Y3Ag (Pnma) by r²SCAN -> density 5.34 g/cm³, energy above competing phases 33 meV/atom, cohesive energy 3.94 eV/atom, states at Fermi level 0.64 per eV per atom
cubic EuCuH3 (Pm-3m, No. 221) by r²SCAN -> density 7.29 g/cm³, energy above competing phases 41 meV/atom, cohesive energy 3.02 eV/atom, states at Fermi level 0.04 per eV per atom
Sc4In3Ga (P4/mmm) by r²SCAN -> density 5.77 g/cm³, energy above competing phases 16 meV/atom, cohesive energy 3.84 eV/atom, states at Fermi level 0.55 per eV per atom
tetragonal SrCu9Sn4 (I4/mcm, No. 140) by r²SCAN -> density 8.18 g/cm³, energy above competing phases -13 meV/atom, cohesive energy 3.71 eV/atom, states at Fermi level 0.18 per eV per atom
orthorhombic K2SrCdSb2 (Pmc21, No. 26) by r²SCAN -> density 4.26 g/cm³, energy above competing phases -14 meV/atom, cohesive energy 2.40 eV/atom
monoclinic AuSb2 (C2/c, No. 15) by r²SCAN -> density 8.81 g/cm³, cohesive energy 2.88 eV/atom, states at Fermi level 0.33 per eV per atom [expt.: AuSb2 (cubic, Pa-3): density 9.98 g/cm³]
kesterite Cu2MgSnS4 by r²SCAN -> density 4.01 g/cm³, energy above competing phases 20 meV/atom, cohesive energy 3.80 eV/atom
orthorhombic Ag2HgSiSe3S (Pmn21, No. 31) by r2SCAN+rVV10 -> density 6.08 g/cm³, energy above competing phases 30 meV/atom, cohesive energy 3.22 eV/atom
Y3IrO (Cmcm) by r2SCAN+rVV10 -> density 7.85 g/cm³, energy above competing phases 65 meV/atom, cohesive energy 6.39 eV/atom, states at Fermi level 0.61 per eV per atom
tetragonal AuIn5Se8 (P-42m, No. 111) by r2SCAN+rVV10 -> density 5.95 g/cm³, energy above competing phases 26 meV/atom, cohesive energy 3.34 eV/atom
Bi2MgTiO6 (Pc) by r2SCAN+rVV10 -> density 7.95 g/cm³, energy above competing phases 13 meV/atom, cohesive energy 5.20 eV/atom
tetragonal ErTl7 (P4/mmm, No. 123), non-spin-polarized by r2SCAN+rVV10 -> density 12.18 g/cm³, states at Fermi level 0.447 per eV per atom
triclinic AgCd8Zn3Te12 (P1, No. 1) by r²SCAN -> density 5.72 g/cm³, energy above competing phases 28 meV/atom, cohesive energy 2.29 eV/atom, states at Fermi level 0.31 per eV per atom
tetragonal Tb4SiSe3 (I4/mmm, No. 139) by r²SCAN -> density 7.67 g/cm³, energy above competing phases -5 meV/atom, states at Fermi level 0.32 per eV per atom
Sc4MgRh (F-43m) by r²SCAN -> density 3.83 g/cm³, energy above competing phases 19 meV/atom, cohesive energy 4.25 eV/atom, states at Fermi level 1.03 per eV per atom
triclinic K4CoMo3O12 (P-1, No. 2) by r2SCAN+U -> density 3.29 g/cm³, energy above competing phases -1 meV/atom
orthorhombic LaGaTe2 (Pmc21, No. 26) by r2SCAN+rVV10 -> density 6.31 g/cm³, energy above competing phases 286 meV/atom, cohesive energy 4.06 eV/atom, states at Fermi level 0.14 per eV per atom
hexagonal Mo27C26 (P-6m2, No. 187), non-spin-polarized by r²SCAN -> density 8.65 g/cm³, cohesive energy 6.73 eV/atom, states at Fermi level 0.224 per eV per atom
hexagonal CsDyS2 (P63/mmc, No. 194) by optB86b-vdW -> density 5.27 g/cm³, energy above competing phases -147 meV/atom
cubic HfIr2Zn (Fm-3m, No. 225) by r²SCAN -> density 16.93 g/cm³, cohesive energy 6.32 eV/atom, states at Fermi level 0.075 per eV per atom
CuPt-ordered Ga2AsP (R3m) by r²SCAN -> density 4.74 g/cm³, energy above competing phases 10 meV/atom, cohesive energy 3.46 eV/atom
monoclinic SrS3 (Pc, No. 7) by r²SCAN -> density 3.03 g/cm³, energy above competing phases 30 meV/atom, cohesive energy 3.85 eV/atom
rhombohedral YCoSc6Br12 (R-3, No. 148) by r2SCAN+rVV10 -> density 4.28 g/cm³, cohesive energy 4.33 eV/atom
Ti4N3 (R-3m), no spin by r²SCAN -> density 5.18 g/cm³, cohesive energy 6.44 eV/atom, states at Fermi level 0.774 per eV per atom
Ga4SbAs3 (P-43m) by r2SCAN+rVV10 -> density 5.41 g/cm³, energy above competing phases 29 meV/atom, cohesive energy 3.36 eV/atom
tetragonal Ni5GeSi (P4/mmm, No. 123) by r²SCAN -> density 8.15 g/cm³, energy above competing phases 45 meV/atom, cohesive energy 4.85 eV/atom, states at Fermi level 0.19 per eV per atom
tetragonal Nb5Ge3 by r²SCAN -> density 8.50 g/cm³, energy above competing phases 13 meV/atom, cohesive energy 6.00 eV/atom, states at Fermi level 0.45 per eV per atom [expt.: density 8.55 g/cm³ (W5Si3 type, X-ray density)]
B2 YZn (Pm-3m, No. 221), non-spin-polarized by r²SCAN -> density 5.65 g/cm³, cohesive energy 3.18 eV/atom, states at Fermi level 0.95 per eV per atom
monoclinic MgAlO(PO4) (P21/c, No. 14) by r²SCAN -> density 2.72 g/cm³, energy above competing phases 0 meV/atom, cohesive energy 5.81 eV/atom [expt.: MgAlO(PO4) (α, monoclinic): density 2.708 g/cm³ (298 K, calculated from X-ray cell)]
Mg4O3(OH)2 (P-3m1) by r2SCAN+rVV10 -> density 3.18 g/cm³, energy above competing phases 13 meV/atom, cohesive energy 4.88 eV/atom
triclinic La36W5SeO72 (P-1, No. 2) by r²SCAN -> density 6.52 g/cm³, energy above competing phases 10 meV/atom, cohesive energy 6.84 eV/atom
Ba3Y2WO9 (Immm) by r²SCAN -> density 6.54 g/cm³, energy above competing phases 13 meV/atom, cohesive energy 6.45 eV/atom